gas-phase ligand exchange Cu(dmap)2 + BCl3 → Cu(dmap)Cl + BCl2OCH(CH2N(CH3)2)(CH3), dmap: 1-dimethylamino-2-propoxide by ωB97X-D3(BJ) → reaction entropy change ΔS at 298 K and a pressure of 1 bar 16.4 J/(mol K), change in zero-point energy on reaction 8.9 kJ/mol
gas-phase insertion Al(CH3CH(CH3)O)(CH3)2 + SiHCl → Al(CH3CH(CH3)O)(SiHClCH3)(CH3) by ωB97X-D3(BJ) → reaction entropy change ΔS at 298 K and a pressure of 1 bar -189.9 J/(mol K), change in zero-point energy on reaction 14.0 kJ/mol
the gas-phase ligand exchange TiH3I + BH3 → TiH4 + BH2I by ωB97X-D3(BJ) → reaction entropy change ΔS at 298 K and a pressure of 1 bar -2.8 J/(mol K), change in zero-point energy on reaction -4.4 kJ/mol
Ir(acac) + CH<sub>4</sub> → IrH(acac)(CH<sub>3</sub>) (oxidative addition, gas phase), acac: acetylacetonate by ωB97X-D3(BJ) → reaction entropy change ΔS at 298 K and a pressure of 1 bar -131.2 J/(mol K), change in zero-point energy on reaction -1.1 kJ/mol
Cu(dmap)2 + OH → Cu(CH<sub>3</sub>N(CH<sub>3</sub>)CHCH(CH<sub>3</sub>)O)(dmap) + H<sub>2</sub>O in the gas phase, dmap: 1-dimethylamino-2-propoxide by ωB97X-D3(BJ) → reaction entropy change ΔS at 298 K and a pressure of 1 bar 18.7 J/(mol K), change in zero-point energy on reaction -1.9 kJ/mol
gas-phase ligand exchange PtH2(CH3)Cp + SiH4 → PtH3Cp + SiH3CH3 by ωB97X-D3(BJ) → reaction entropy change ΔS at 298 K and a pressure of 1 bar 28.8 J/(mol K), change in zero-point energy on reaction 1.2 kJ/mol
protolytic elimination of HF from Mo(NH<sub>2</sub>)F<sub>5</sub> + NH<sub>3</sub> to form Mo(NH<sub>2</sub>)<sub>2</sub>F<sub>4</sub> in the gas phase by ωB97X-D3(BJ) → reaction entropy change ΔS at 298 K and a pressure of 1 bar -13.1 J/(mol K), change in zero-point energy on reaction -1.4 kJ/mol
protolytic elimination of CH<sub>3</sub>OH from Ta(CH<sub>3</sub>O)<sub>5</sub> + N<sub>2</sub>H<sub>4</sub> to form Ta(NH<sub>2</sub>NH)(CH<sub>3</sub>O)<sub>4</sub> in the gas phase by ωB97X-D3(BJ) → reaction entropy change ΔS at 298 K and a pressure of 1 bar -21.4 J/(mol K), change in zero-point energy on reaction -0.9 kJ/mol
gas-phase abstraction from the tin complex Sn(N(CH<sub>3</sub>)<sub>2</sub>)4 by CH<sub>3</sub>, yielding Sn(CH<sub>3</sub>NCH<sub>2</sub>)(N(CH<sub>3</sub>)<sub>2</sub>)3 and CH<sub>4</sub> by ωB97X-D3(BJ) → reaction entropy change ΔS at 298 K and a pressure of 1 bar 15.8 J/(mol K), change in zero-point energy on reaction 3.6 kJ/mol
protolytic ligand substitution of ScBr₃(g) with (CH₃)₂NNH₂(g) that produces Sc(CH₃N(CH₃)NH)Br₂(g) and releases HBr(g) by ωB97X-D3(BJ) → reaction entropy change ΔS at 298 K and a pressure of 1 bar -21.8 J/(mol K), change in zero-point energy on reaction -14.7 kJ/mol
gas-phase reaction Al(CH3CH(CH3)O)(CH3)2 + SiCl(OSiH3)3 → Al(CH3)2Cl + Si(OSiH3)3(OCH(CH3)2), second reactant: a molecular model of a chloride; surface modeled: silica by ωB97X-D3(BJ) → reaction entropy change ΔS at 298 K and a pressure of 1 bar -20.6 J/(mol K)
gas-phase conversion of AlCl₃ to AlBrCl₂ via protonolysis by HBr with release of HCl by ωB97X-D3(BJ) → reaction entropy change ΔS at 298 K and a pressure of 1 bar 8.3 J/(mol K), change in zero-point energy on reaction 0.8 kJ/mol
the gas-phase oxidative addition Ru(CO)3 + SiHCl3 → RuH(SiCl3)(CO)3 by ωB97X-D3(BJ) → reaction entropy change ΔS at 298 K and a pressure of 1 bar -178.3 J/(mol K), change in zero-point energy on reaction 2.2 kJ/mol
gas-phase ligand metathesis Ta(N(CH<sub>3</sub>)<sub>2</sub>)5 + SiH<sub>2</sub>Cl<sub>2</sub> ⟶ Ta(N(CH<sub>3</sub>)<sub>2</sub>)4Cl + SiH<sub>2</sub>ClN(CH<sub>3</sub>)<sub>2</sub> by ωB97X-D3(BJ) → reaction entropy change ΔS at 298 K and a pressure of 1 bar 44.3 J/(mol K), change in zero-point energy on reaction -0.4 kJ/mol
the gas-phase abstraction Si(OCH3)4 + CH3 → Si(OCH2)(OCH3)3 + CH4 by ωB97X-D3(BJ) → reaction entropy change ΔS at 298 K and a pressure of 1 bar 6.6 J/(mol K), change in zero-point energy on reaction 2.1 kJ/mol
protolytic elimination of HF from SiH<sub>3</sub>F + H<sub>2</sub> to form SiH<sub>4</sub> in the gas phase by ωB97X-D3(BJ) → reaction entropy change ΔS at 298 K and a pressure of 1 bar 9.2 J/(mol K), change in zero-point energy on reaction 8.2 kJ/mol